First-principles data

Compound & Symmetry & Method & Result \\
\hline
LiMgCdIn & I-4m2, tetragonal & r²SCAN & net magnetization 0.00 μB/atom \\
strontium monohydride & P4/nmm, tetragonal & phonons alone in r2SCAN, at 300 K & mean free path of conduction electrons at 300 K with the r2SCAN meta-GGA 19.8 nm \\